crystal	case	theory	remark	result
reaction Ru(EtCp)2* → Ru(cyclo[C(CHCH3)CHCHCHCH])(EtCp)* + H* on Ru(0001) precovered with 1.3 (EtCp) per nm²	in-plane cell area 1.59 nm²	rev-vdW-DF2	this method missed its lab check on clean surfaces' barriers	forward barrier Ea,fwd, referenced to the adsorbed reactant 0.56 eV; coverage-induced shift of the transition-state energy from its clean-surface value, both relative to the gas phase 0.47 eV
dissociation step *CCHCHCC → *CHCC + *CHC on the (110) facet of Mo	-	rev-vdW-DF2	this method missed its lab check	forward barrier Ea,fwd, referenced to the adsorbed reactant 1.07 eV
the reaction CH3CO* → CH2CO* + H* on Ir(111) precovered with 15.5 Zn per nm²	1.03 nm² cell	RPBE//rev-vdW-DF2	-	forward barrier Ea,fwd, referenced to the adsorbed reactant 1.92 eV; reverse activation barrier from the separately adsorbed products 0.51 eV; coverage-induced shift of the transition-state energy from its clean-surface value, both relative to the gas phase 2.15 eV
elementary step CCHCHCCHC* → CHCCHCHC* + C* over Rh(111) in the presence of 4.0 preadsorbed N* per nm²	in-plane cell area 1.01 nm²	rev-vdW-DF2	this method missed its lab check on clean surfaces' barriers; the layer rearranges into a higher form than its reference, and a lower one may exist	forward barrier Ea,fwd, referenced to the adsorbed reactant 1.50 eV; reverse activation barrier from the separately adsorbed products 1.20 eV; coverage-induced shift of the transition-state energy from its clean-surface value, both relative to the gas phase 1.03 eV